First-principles data

In3AsSb2 (space group P3m1), (11-20) surface, 6.8 Å film | DFT (LDA) (remark: doubtful: it includes the strain energy of another functional's geometry) | surface energy γ 0.58 J/m^2